[r2SCAN meta-GGA] Ti3C2H (R3m, No. 160), (0001) slab: surface energy = 1.52 J/m2